First-principles data

compound; symmetry; case; method; electronic DOS in a window of about ±0.4 eV centered on the Fermi energy [states/eV per atom]
Ag-Cu-In compound AgCuIn; P-6m2; at 9 GPa; DFT (r2SCAN); 0.197
As3 Ga6 In1 N4; R3m; -1% biaxial strain in the (0001) plane; optPBE-vdW; 0.113